Within r2SCAN meta-GGA, a Ga vacancy near the interface of Al2O3 on GaN(0001) (6.1 Å into the GaN from interface 1, the Ga face, (0001), of GaN against Al2O3, at a site bonded to 4 N) (remark: one site in one model; the defect moves or rebonds away from this site; the same calculation in HSE06 missed its lab check) is found to have a thermodynamic charge-state transition energy (+3/0) from the valence band top of GaN of 0.13 eV.